When the ligand transfer O* + Hacac → O-H* + acac*, which hands acac to a top In atom (originally bonded to 5 O) on bare (111) facet of bixbyite-structured In2O3 (1.78 nm^2 surface supercell) is calculated with rev-vdW-DF2//r2SCAN+rVV10 (remark: not checked against measurements), the ΔE‡ relative to the adsorbed state is 0.27 eV, the ETS relative to the separated reactants is -0.85 eV, the activation energy of the reverse reaction is 0.45 eV and the overall barrier (largest rise from any state to a later one) is 0.27 eV. When the reaction O-H* + SiMe3(NMe2) → O-SiMe3* + HNMe2 (SiMe3(NMe2) = (dimethylamino)trimethylsilane) on aminated (001) facet of monoclinic HfO2 with bridge sites occupied by NH2 at 3.8 groups/nm² and OH at 3.8 groups/nm² (simulation cell cross-section 1.06 nm²) is calculated with HSE06-D3(BJ)//r2SCAN+rVV10 (remark: r2SCAN+rVV10 missed its lab check on barriers; a lower path may exist; the slab has a lower form), the ΔE‡ (from the adsorbed state) is 2.20 eV and the apparent activation energy relative to the separated reactants is 1.34 eV. We ran r2SCAN+rVV10 on the reaction OH* + APTES → C9H22NO3Si* + H2O (APTES = (3-aminopropyl)triethoxysilane) on amorphous SiO2 with 4.1 OH per nm² (1.45 nm² cell) (remark: this method missed its lab check on barriers; a lower path may exist; one patch of a glass that a learned potential made; the slab has a lower form) and found that its ΔE‡ (from the adsorbed state) is 1.66 eV and its apparent activation energy relative to the separated reactants is -0.10 eV. When the reaction SiHCl3(g) → SiHCl2* + Cl* (dissociative adsorption) at two neighbouring atoms of a step's edge (bare Si and bare Si) on otherwise hydrogen-terminated Si(001) 2x1 surface with non-rebonded SB-type steps (periodic surface cell, 4.73 nm²) is calculated with rev-vdW-DF2//r2SCAN+rVV10 (remark: r2SCAN+rVV10 missed its lab check on barriers; a higher saddle may lie on the way; a spin crossing wasn't calculated), the transition-state energy relative to the adsorbed state is 0.36 eV, the TS energy vs. separated reactants is -0.03 eV, the activation energy of the reverse reaction is 2.36 eV and the overall energy barrier (largest rise from any state to a later one) is 0.36 eV. When the etch step (*C)3Si(OH) + HF(g) → (*C)2SiF(OH) + *CH (HF breaking the Si-C back bond) on OH-terminated 4H-SiC(0001) (one OH per surface Si atom) (supercell cross-section 0.98 nm²) is calculated with RPBE//r2SCAN+rVV10 (remark: r2SCAN+rVV10 missed its lab check on barriers; on the hexagonally stacked one of this polytype's two terraces), the intrinsic activation barrier (referenced to the adsorbed reactants) is 3.93 eV, the ETS (relative to separated reactants) is 3.75 eV and the reverse barrier height is 1.51 eV. We ran HSE06-D3(BJ)//r2SCAN+rVV10 on the reaction O-H* + Ru(EtCp)2 → O-Ru(EtCp)* + EtCpH (Ru(EtCp)2 = bis(ethylcyclopentadienyl)ruthenium) on amorphous Ta2O5 film surface with an areal OH density of 4.7/nm² (simulation cell cross-section 1.27 nm²) (remark: r2SCAN+rVV10 missed its lab check on barriers; one patch of a glass that a learned potential made; the slab has a lower form) and found that its ΔE‡ (from the adsorbed state) is 1.72 eV and its apparent activation energy relative to the separated reactants is 0.10 eV. We ran rev-vdW-DF2//r2SCAN+rVV10 on the reaction H2(g) → H* + H* (dissociative adsorption; H goes to the N rest atom and H to the Ga adatom) at an adatom and the nearest rest atom (bare Ga and bare N) on clean GaN(000-1)-2×2 with Ga adatoms (1.05 nm² cell) (remark: r2SCAN+rVV10 missed its lab check on barriers) and found that its transition-state energy relative to the adsorbed state is 0.29 eV, its TS energy vs. separated reactants is 0.20 eV and its activation energy of the reverse reaction is 2.81 eV. We ran r2SCAN+rVV10 on the etch step (*N)2(*NH)Si(NH2) + HF(g) → (*N)2(*NH)SiF + NH3(g) (HF replacing NH2) on β-Si3N4(0001) surface with 6.0 NH2 and 6.0 NH groups per nm² (1.50 nm^2 surface supercell) (remark: this method missed its lab check on barriers) and found that its ΔE‡ relative to the adsorbed state is 0.98 eV, its ETS relative to the separated reactants is 0.19 eV and its ETS − E_products(ads) is 1.54 eV. When the etch step (*Ge)2(*GeH)Si(OH) + H2O(g) + H2O(g) → (*Ge)2Si(OH)2 + *GeH2 + H2O(g) (H2O breaking the Si-Ge dimer bond, with a second H2O as the proton's relay) on H-covered Si0.5Ge0.5(100) surface (2×1, 1 H on each dimer atom) (attack on the 2.46 Å bond of the Si with pre-reaction bonds to O (1.66 Å) and Ge (2.39, 2.39, 2.46 Å), in a cell of 1.22 nm²) is calculated with RPBE//r2SCAN+rVV10 (remark: r2SCAN+rVV10 missed its lab check on barriers; one random arrangement of the alloy), the intrinsic activation barrier (referenced to the adsorbed reactants) is 1.42 eV, the ETS (relative to separated reactants) is 1.05 eV and the transition-state energy relative to the adsorbed products is 1.34 eV. When the reaction N (adatom) + Si (top layer) → N (top layer) + Si (adatom) (an adatom's exchange into the top layer) on clean Si(001)-2×1 at an in-plane strain of +3.0% (periodic surface cell, 2.51 nm²) is calculated with RPBE//r2SCAN+rVV10 (remark: not checked against measurements; a bare dimer is flat rather than buckled in some state; its electronic state is in doubt; on this stretched face a flat dimer may be lower), the activation energy is 1.11 eV and the activation energy of the reverse reaction starting from an intermediate is 0.77 eV. When the reaction Sb (second layer) + Si (top layer) → Sb (top layer) + Si (second layer) (direct exchange between the top two layers; the two bonded atoms swap places directly, with no adatom or vacancy to help) on clean Si(001)-2×1 at an in-plane strain of −1.5% (periodic surface cell, 2.29 nm²) is calculated with RPBE//r2SCAN+rVV10 (remark: not checked against measurements), the activation energy is 0.52 eV and the activation energy of the reverse reaction is 1.75 eV. When the reaction H* + H* → H2(g) (recombinative desorption) at the two atoms of one dimer (Ge-H and Ge-H) on otherwise clean Ge(001)-2×1 with in-plane strain ε∥ = +1.5% (periodic surface cell, 2.64 nm²) is calculated with rev-vdW-DF2//r2SCAN+rVV10 (remark: r2SCAN+rVV10 missed its lab check on barriers), the activation energy is 1.69 eV and the barrier for the back reaction of the adsorbed products is 0.92 eV. When the reaction MoCp2H2 → C10H11Mo* + H* (by C-H scission; MoCp2H2 = bis(cyclopentadienyl)dihydridomolybdenum) on bare Cu(111) slab (simulation cell cross-section 0.88 nm²) is calculated with r2SCAN+rVV10 (remark: this method missed its lab check on barriers), the ΔE‡ (from the adsorbed state) is 0.70 eV and the apparent activation energy relative to the separated reactants is -0.73 eV. When the reaction C5H13O2Si* + H* → C3H8 + C2H6O2Si* at a full inhibitor layer of trimethoxy(propyl)silane (bound by Si(nPr)(OMe)3 + H* → SiC5H13O2* + CH4O; 2.0 per nm²) on amorphous TiO2 film surface with an areal OH density of 4.1/nm² (simulation cell cross-section 1.46 nm²) is calculated with optB88-vdW//r2SCAN+rVV10 (remark: r2SCAN+rVV10 missed its lab check on layers' densities and losses; a higher saddle may lie on the way; one patch of a glass that a learned potential made; other bonds change too), the activation barrier is 2.09 eV. When the reaction O-SnBr3* + H2O → O-SnBr2(OH)* + HBr (co-reactant's ligand exchange; following O-H* + SnBr4 → O-SnBr3* + HBr; the grafted Sn is bonded to two O of the surface) on OH-covered a-InGaZnO4 with 6.9 OH nm⁻² (periodic surface cell, 1.16 nm²) is calculated with RPBE//r2SCAN+rVV10 (remark: r2SCAN+rVV10 missed its lab check on barriers; a lower path may exist; one patch of a glass that a learned potential made; the barrier may be largely the molecule's release from another site; the saddle may be that of another motion), the transition-state energy relative to the adsorbed state is 1.59 eV, the TS energy vs. separated reactants is 1.34 eV, the activation energy of the reverse reaction starting from an intermediate is 0.50 eV and the effective energy barrier including the desorption step (largest climb from any state to any later state) is 1.59 eV. When the reaction EtOH → OEt* + H* (by O-H scission; EtOH = ethanol) on amorphous MoO3 with 4.1 OH per nm² (a model of molybdenum's native oxide) (1.46 nm² cell) is calculated with optB88-vdW//r2SCAN+rVV10 (remark: r2SCAN+rVV10 missed its lab check on barriers; a lower path may exist; one patch of a glass that a learned potential made), the ΔE‡ (from the adsorbed state) is 1.20 eV and the apparent activation energy relative to the separated reactants is 0.00 eV.